initially bare a-Al₂O₃ with 14.4 HCl adsorbed per nm², periodic surface cell, 1.11 nm² in area by r2SCAN+rVV10 (remark: a rebuilt layer, which a real surface needn't reach; one patch of a glass that a learned potential made) => mean net atomic charge (Bader) before modification, surface O that gains 1 added H neighbors -1.71 e, final-state mean Bader charge of surface oxygen bonded to 1 added H -1.52 e, ⟨d(O–Al)⟩ of the intact back bonds before modification for surface O bonded to 1 of the added H atoms 1.773 Å, average backbond length to Al after the modification for surface O bound to 1 of the added H (intact backbonds only) 1.830 Å
initially bare Ir(100), after adsorbing 13.6 I per nm², 1.18 nm² cell by r2SCAN+rVV10 (remark: a rebuilt layer, which a real surface needn't reach) => mean net atomic charge (Bader) before modification, surface Ir that gains 2 added I neighbors -0.06 e, final-state mean Bader charge of surface iridium bonded to 2 added I -0.04 e, avg. Ir-Ir back bond length, surface before modification, intact bonds, surface Ir with 2 added I 2.670 Å, mean Ir–Ir back-bond length after modification, intact back bonds of surface Ir bonded to 2 added I 2.686 Å
rhodium (100) surface, bare before adsorption, with 0.9 × 10¹⁴ I atoms/cm² adsorbed, periodic surface cell, 1.15 nm² in area by r2SCAN+rVV10 (remark: its electronic state is in doubt) => mean net atomic charge (Bader) before modification, surface Rh that gains 1 added I neighbors -0.04 e, final-state mean Bader charge of surface rhodium bonded to 1 added I -0.02 e, avg. Rh-Rh back bond length, surface before modification, intact bonds, surface Rh with 1 added I 2.650 Å, mean Rh–Rh back-bond length after modification, intact back bonds of surface Rh bonded to 1 added I 2.677 Å
palladium (111) surface, bare before adsorption, with 15.3 × 10¹⁴ O atoms/cm² adsorbed, periodic surface cell, 0.79 nm² in area by r2SCAN+rVV10 (remark: a rebuilt layer, which a real surface needn't reach; its electronic state is in doubt; r2SCAN+rVV10's magnetism here may be an artefact) => mean net atomic charge (Bader) before modification, surface Pd that gains 1 added O neighbors 0.03 e, final-state mean Bader charge of surface palladium bonded to 1 added O 0.22 e, avg. Pd-Pd back bond length, surface before modification, intact bonds, surface Pd with 1 added O 2.749 Å, mean Pd–Pd back-bond length after modification, intact back bonds of surface Pd bonded to 1 added O 2.739 Å
bare 2×2-reconstructed Si(111) containing adatoms and rest atoms, following fluorine adsorption to 3.9 × 10¹⁴ cm⁻², periodic surface cell, 1.53 nm² in area by r2SCAN+rVV10 => mean net atomic charge (Bader) before modification, surface Si that gains 1 added F neighbors 0.24 e, final-state mean Bader charge of surface silicon bonded to 1 added F 0.92 e, avg. Si-Si back bond length, surface before modification, intact bonds, surface Si with 1 added F 2.410 Å, mean Si–Si back-bond length after modification, intact back bonds of surface Si bonded to 1 added F 2.430 Å
initially clean anatase TiO₂(001) after substitution of 7.0 O atoms per nm², each by 2 Br, periodic surface cell, 1.28 nm² in area by r2SCAN+rVV10 (remark: a rebuilt layer, which a real surface needn't reach; the starting surface has a lower form) => mean net atomic charge (Bader) before modification, surface Ti that gains 1 added Br neighbors 2.32 e, final-state mean Bader charge of surface titanium bonded to 1 added Br 2.24 e, ⟨d(Ti–O)⟩ of the intact back bonds before modification for surface Ti bonded to 1 of the added Br atoms 1.936 Å, average backbond length to O after the modification for surface Ti bound to 1 of the added Br (intact backbonds only) 1.905 Å
N-covered Ge(100) at 6.3 N atoms/nm², starting from the clean p(2×2) buckled-dimer surface, periodic surface cell, 1.28 nm² in area by r2SCAN+rVV10 (remark: a rebuilt layer, which a real surface needn't reach) => average Bader charge before modification on lifted surface Ge bonded to 3 added N 0.03 e, ⟨q_Bader⟩ after modification, lifted surface Ge bonded to 3 added N 1.08 e
diamond(100)-(2×1), with one H on each dimer atom, after replacing 11.9 H per nm² by F, periodic surface cell, 1.01 nm² in area by r2SCAN+rVV10 => mean net atomic charge (Bader) before modification, surface C that gains 1 added F neighbors 0.01 e, final-state mean Bader charge of surface carbon bonded to 1 added F 0.62 e, avg. C-C back bond length, surface before modification, intact bonds, surface C with 1 added F 1.566 Å, mean C–C back-bond length after modification, intact back bonds of surface C bonded to 1 added F 1.564 Å
4H-SiC(0001̄):H (one H per top C atom) following adsorption of 2.0 H per square nanometre, periodic surface cell, 0.98 nm² in area by r2SCAN+rVV10 (remark: a rebuilt layer, which a real surface needn't reach; on the hexagonally stacked one of this polytype's two terraces) => mean net atomic charge (Bader) before modification, surface C that gains 1 added H neighbors -2.89 e, final-state mean Bader charge of surface carbon bonded to 1 added H -2.17 e, ⟨d(C–Si)⟩ of the intact back bonds before modification for surface C bonded to 1 of the added H atoms 1.884 Å, average backbond length to Si after the modification for surface C bound to 1 of the added H (intact backbonds only) 1.866 Å
ruthenium (101̄0) surface, bare before adsorption, with 6.5 × 10¹⁴ H atoms/cm² adsorbed, periodic surface cell, 0.92 nm² in area by r2SCAN+rVV10 (remark: its electronic state is in doubt; r2SCAN+rVV10's magnetism here may be an artefact) => mean net atomic charge (Bader) before modification, surface Ru that gains 1 added H neighbors -0.04 e, final-state mean Bader charge of surface ruthenium bonded to 1 added H 0.07 e, avg. Ru-Ru back bond length, surface before modification, intact bonds, surface Ru with 1 added H 2.627 Å, mean Ru–Ru back-bond length after modification, intact back bonds of surface Ru bonded to 1 added H 2.642 Å
initially bare NbN(100), after adsorbing 15.5 H per nm², 0.78 nm² cell by r2SCAN+rVV10 (remark: a rebuilt layer, which a real surface needn't reach) => mean net atomic charge (Bader) before modification, surface Nb that gains 1 added H neighbors 1.75 e, final-state mean Bader charge of surface niobium bonded to 1 added H 1.73 e, ⟨d(Nb–N)⟩ of the intact back bonds before modification for surface Nb bonded to 1 of the added H atoms 2.200 Å, average backbond length to N after the modification for surface Nb bound to 1 of the added H (intact backbonds only) 2.215 Å